Computed values

[vdW-DF-C09] Hf3TiC2N2(110) (P4mm, #99), 11.4 Å thick: density of states within about 0.2 eV of the Fermi level = 0.237 states/eV per atom
[HSE06] Mg2SSe (P3m1), (11-20) surface, 4.1 Å film: calculated band gap = 3.85 eV